{"formula": "rock-salt BaO", "xc": "r2SCAN", "theoretical density [g/cm³]": 5.98, "E_compound − E_competing phases [meV atom⁻¹]": -511, "E_coh [eV atom⁻¹]": 5.20, "experiment": "density 6.09 g/cm³ (halite, calculated from molar volume), cohesive energy 983 kJ/mol (298.15 K, enthalpy of atomisation at 298 K)"}
{"formula": "Si: silicon with 1 B and 1 F added, and 3 Si removed, in charge state −1, structure 4da3d6", "xc": "PBEsol", "total energy change from the initial state [eV]": -0.03}